Simulation summary

crystal, symmetry, theory, result
In2O8TaV, "Amm2, #38", PBE, average distance d_avg from Ta to the 4 nearest atoms 1.865 Å
LaYTaNbO8, C2, LDA, average distance d_avg from Ta to the 4 nearest atoms 1.888 Å; average distance d_avg from Nb to the 4 nearest atoms 1.870 Å